Q: What does PBEsol on r2SCAN geometries give for an Ag atom dissolved interstitially in amorphous GeSe2 (midgap Fermi level) (remark: not checked against measurements; a learned potential made the glass; no lower charge was tried; the guest binds to a flaw of the glass in some cells)?
A: The lowest-energy charge state is -1 e.

Q: What does ωB97M-V/C-PCM//B3LYP-D4 give for the aqueous cleavage of the Zn-O bond of Zn(OH)(H2O)2-OIn(OH)2(H2O) (a cluster model of an oxide of In, Ga, Zn or Sn, such as IGZO or ITO) by H3PO4 (3 further explicit waters, etchant at 1 mol/L, a path on which the metal first binds the new group) (remark: this method missed its lab check; a lower path may exist; the metal has fewer neighbors than in many solids, so may react far more easily than its film; the metal may hold too few waters; ωB97M-V's barriers on metals are below measured ones; forms with a further bridge, which can be much lower, were left out)?
A: The free energy of activation ΔG_act (25 °C, max. rise from reactants or any prior minimum) is 42.1 kJ mol⁻¹ and the log10 of the pseudo-first-order Eyring rate constant per bond in s⁻¹ at 25 °C and 1 mol/L etchant is 5.4.

Task: estimate the HSE06 ΔSCF on r2SCAN+rVV10 geometries result for a surface O atom (bonded to O and 3 Hf; 2.2 Å below the adsorbate-free surface's top heavy atom) beside reacted F2 (split into 2 × F (on Hf)) on monoclinic HfO2(001) hydroxylated to 7.6 bridged OH groups/nm² (0.95 nm⁻² coverage) (remark: its lab check passed, but had no case like this; other products may be lower; less sure, as electrons probably drifted into a level that the hole pulls down).
Answer: E_B(O 1s) (adsorbate-free surface E_vac = 0, calibrated to one experimental line) 537.66 eV and O 1s core-level shift with respect to the substrate line 2.35 eV

Task: estimate the HSE result for a hafnium atom occupying a silicon lattice site next to a nitrogen vacancy (HfSi–VN) in β-Si3N4 (P6_3/m, no. 176) (charge -2, spin 1/2, on the N site with 3 Si at a mean 1.74 Å, about Cs symmetry, nucleus: Si with 4 N at 1.68 to 1.76 Å, 3.06 Å from the atom with the most spin) (remark: the isotropic part lacks core polarization).
Answer: A_iso(²⁹Si) -7.04 MHz and b(²⁹Si) (A∥ = a + 2b) -2.76 MHz

Task: estimate the transition-state theory on r2SCAN+rVV10 result for the reaction Si-O + HCl → Si-Cl + H-O of one molecule with one Si-O bond in low-density amorphous SiO2 (a single typical 1.63 Å bond between the attacked Si (bound to 4 O) and the leaving O (bound to 2 Si, bond angle 127°)) (remark: not checked against measurements; the glass is a bond-switching model; rough, as the saddle's unstable mode wasn't resolved; no tunnelling or back reaction).
Answer: log₁₀ A (pre-exponential factor A in s⁻¹, with zero-point correction, 900 °C) 11.2

Task: estimate the HSE result for Ge on Ga's site next to Mn on Ga's site in wurtzite GaN (P63mc) (net spin 4 μB at charge +1 and 5 μB at charge 0) (remark: such energies were too low in their lab check).
Answer: vertical emission energy for radiative capture of an electron by the defect in charge state +1 1.29 eV, E_abs for electron photoemission to the conduction band from q = 0 (vertical) 2.66 eV, vertical luminescence energy for valence-band hole capture, initial defect charge 0 0.55 eV and vertical optical ionization energy, hole to the valence band, initial charge state +1 1.93 eV

Task: estimate the GGA-PBEsol result for Ti-doped Σ13 (510)[001] symmetric tilt grain boundary in fcc Al (solute concentration at the boundary of 1 atom/1.22 nm²) (remark: the same calculation in r2SCAN missed its lab check; may depend on the cell's size).
Answer: segregation energy at the preferred site with respect to the substitutional position in bulk Al (negative = exothermic) -0.13 eV

Task: estimate the optB88-vdW on rev-vdW-DF2 geometries result for an ordered monolayer of the alkene C6H12 (Si-H* + R-CH=CH2 → Si-CH2CH2R*, R = butyl) on H–Si(110) (one H on each surface Si) (remark: not checked against measurements; a small difference, which magnifies errors).
Answer: ΔE_rxn per additional molecule for a coverage change from 3.19 to 4.79 nm⁻² (exothermic if negative) -1.9 eV

Task: estimate the RPBE//rev-vdW-DF2 result for the reaction SiIOC(CH3)(CHC(CH3)(O))* → SiOC(CH3)(CHC(CH3)(O))* + I* on Sc/Si-terminated ScSi(010) (axes c < a < b).
Answer: transition-state energy relative to the adsorbed reactant 0.02 eV

Task: estimate the DD-PBE0 on HSE06 geometries result for a calcium atom occupying a zirconium lattice site next to a fluorine atom occupying an oxygen lattice site (CaZr–FO) in baddeleyite (ZrO2) (charge 0, spin 1/2, on the O site with 3 Zr at a mean 2.09 Å, about C1 symmetry, nucleus: Zr with 7 O at 1.99 to 2.35 Å, 2.14 Å from the atom with the most spin) (remark: this charge is never the stable one; the isotropic part is numerically unsure by about 3 MHz; the isotropic part lacks core polarization).
Answer: isotropic component of the ⁹¹Zr hyperfine tensor 13.0 MHz

Q: What does HSE06 band edges on the r2SCAN+rVV10 line-up give for a (001)-oriented tetragonal PbZr0.5Ti0.5O3 film (P4mm) sandwiched between shorted oxygen-terminated RuO2(101) electrodes (11 cation planes thick, ending in (Zr,Ti)O2, ordered alloy, rutile RuO2 strained to fit the film, abrupt single-domain model) (remark: this method missed its lab check; the electrode is strained by up to 5.5%; an electrode reconstructed; sensitive to spin)?
A: The conduction-band offset from the electrode Fermi level (P away from the interface) is 2.62 eV, the electron injection barrier at the electrode to which the polarization points is 1.44 eV, the hole Schottky barrier height with polarization pointing away from the interface is 0.95 eV and the Φ_p (P pointing toward the interface) is 2.13 eV.

Q: What does r²SCAN give for a beryllium atom occupying a gallium lattice site next to hydrogen at an interstitial site (Be_Ga–H_i) in zincblende GaSb (F-43m, no. 216) (charge 0, C3v symmetry, atom: the defect's Be, with 1 H and 3 Sb as neighbours)?
A: The Einstein wavenumber ν̃_E in the stiffest direction with the remaining atoms held fixed is 471 1/cm, the ν̃_E (intermediate-stiffness axis, all other atoms fixed) is 471 1/cm and the Einstein-oscillator wavenumber ν̃_E for one atom vibrating along its axis of smallest force constant in an otherwise rigid lattice is 370 1/cm.

Q: What does DD-PBE0 on HSE06 geometries give for Cr on Ti's site in anatase TiO2 (I41/amd) (charge +1, spin 1/2, about Cs symmetry, nucleus: Cr with 6 O at 1.63 to 2.07 Å, part of the defect and with the most spin) (remark: transition-metal guests' couplings missed their lab check; the orbital term is left out, and may be large)?
A: The Fermi contact hyperfine coupling of ⁵³Cr is 29.8 MHz and the anisotropic hyperfine constant b of ⁵³Cr (A∥ = a + 2b) is 27.1 MHz.

Task: estimate the non-spin-polarized r2SCAN+rVV10//rev-vdW-DF2 in VASP result for the reaction cyclo[CCCH2CH2CCHCH2CH]* → cyclo[CCCH2CH2CCCH2CH]* + H* on Ir(100) (remark: the same calculation in rev-vdW-DF2 missed its lab check; these minima needn't be the lowest).
Answer: forward activation energy from the local minimum immediately preceding the transition state 0.048 eV and E_TS − E(local minimum just after the TS) 0.804 eV

Q: What does PBEsol ΔSCF on r2SCAN geometries give for Hf on Al's site next to interstitial H in rhombohedral LaAlO3 (R-3c) (charge 0, atom: O with 1 Al at 1.85 Å, 1 Hf at 2.07 Å and 3 La at 2.33 to 3.12 Å, 2.1 Å from the defect) (remark: such values missed their lab check)?
A: The O 1s BE shift vs. pristine crystal is -0.22 eV.

Q: What does RPBE on rescaled rev-vdW-DF2 geometries give for Ir occupying a single Al vacancy 2.7 Å below the γ-TiAl(110) surface with Al termination (indexing convention: 4 atoms per unit cell) (remark: the same calculation in rev-vdW-DF2 missed its lab check on pure metals)?
A: The reaction energy ΔE for host + Ir(s) → Ir-substituted host + Al(s) is -1.02 eV and the ΔE_seg (this site minus the equivalent site at 5.5 Å depth) is -0.04 eV.

Q: What does ωB97M-V/SMD//B3LYP-D4 give for the aqueous oxidation of the Si-P bond of SiH2(OH)-PH2 (a cluster model of phosphorus-doped silicon) by H2SO5 (+3 explicit H2O, [etchant] = 1 mol/L, preassociated, alternative to the lowest path, stepwise oxidation) (remark: this method missed its lab check)?
A: The free energy of activation ΔG_act (25 °C, max. rise from reactants or any prior minimum) is 91.0 kJ mol⁻¹.

Q: What does LDA on r2SCAN+rVV10 geometries give for a free-standing rutile (P42/mnm) TiO2(110) slab with 6 cation layers (2×1 cell with bare faces: 1 Hf substituted for Ti, 38 Å² cell, dopants in the central layers) (remark: not checked against measurements)?
A: The solution energy (taking up monoclinic HfO2 and giving off rutile TiO2) is 0.514 eV per Hf and the magnitude of the dopant-induced change in the vacuum potential step across the slab is 0.21 eV.

Task: estimate the harmonic transition-state theory on r2SCAN+rVV10//rev-vdW-DF2 result for the WCl6* + H* → WCl5* + HCl* step on the (110) surface of W (remark: the same calculation in rev-vdW-DF2 missed its lab check on barriers; only an estimate, as no saddle converged; further bonds break past the saddle).
Answer: common logarithm of the rate constant of the forward reaction in s⁻¹ per site, at 200 °C and unit coverages 8.5, common logarithm of the rate constant of the forward reaction in s⁻¹ per site, at 300 °C and unit coverages 9.2, common logarithm of the rate constant of the forward reaction in s⁻¹ per site, at 400 °C and unit coverages 9.8 and 300 °C reverse rate constant per site at unit coverages, log10(k/s⁻¹) -4.4

Task: estimate the r2SCAN+rVV10 on rescaled PBEsol geometries result for the step edge parallel to [3-31] between (110) terraces of WSi2 (C11b structure, unreconstructed, one layer high, from the vicinal (5 4 -3) surface with terraces 10.2 Å wide) (remark: rough, as it depends on the slab's thickness; such dipoles came out smaller than the few measured ones).
Answer: step dipole moment per repeat unit (positive when it reduces the work function) -0.069 D

Q: What does RPBE give for a single Sb adatom at a close-packed step of fcc Co(100) (remark: not checked against measurements)?
A: The E_ads at the step foot (vs. free atom, negative = bound) is -3.968 eV.

Q: What does GGA-PBEsol give for ZrO2:Ca (6.25 cat%) in the monoclinic P21/c phase with compensating V_O on 3.12% of sites (lattice-matched to the polar phase's (001) plane under 0% biaxial strain, own minimum-energy orientation, cation disorder from a single Zr30Ca2O62 SQS) (remark: not checked against measurements)?
A: The average clamped static dielectric constant is 19.8, the static ε_zz at fixed strain, z along the film normal, the long axis along z and the twofold axis normal to z is 17.0, the average high-frequency dielectric constant ε_∞ is 5.15, the minimum principal static dielectric constant (clamped, constant strain) is 16.9, the intermediate principal low-frequency dielectric constant at constant strain, ionic plus electronic is 20.9 and the maximum principal static dielectric constant, strain-clamped is 21.5.

Task: estimate the r2SCAN+rVV10 result for BF3 adsorbed on bare bixbyite In2O3(111) (coverage 0.56 per nm², intact).
Answer: surface deformation energy 0.35 eV, E(adsorbate in adsorbed geometry) − E(relaxed free adsorbate) 2.32 eV, interaction energy between the deformed adsorbate and the deformed surface -4.75 eV, non-local van der Waals contribution to the adsorption energy -0.22 eV, change in zero-point vibrational energy on adsorption 0.02 eV and highest adsorbate harmonic frequency 1250 1/cm

Q: What does ωB97X-D3(BJ) give for the transition state of the gas-phase protolysis MoH2(EtCp)2 + HI → MoH2(EtCp)I + EtCpH (singlet path; EtCpH: 1-ethylcyclopentadiene)?
A: The distance between the Mo and C atoms of the bond being broken is 2.15 Å, the Mayer bond order (MBO) of the Mo–C bond being broken is 1.98, the distance between the H and I atoms of the bond being broken is 1.65 Å, the Mayer bond order (MBO) of the H–I bond being broken is 0.81, the forming Mo–I bond length is 2.74 Å and the MBO of the forming Mo–I bond is 0.60.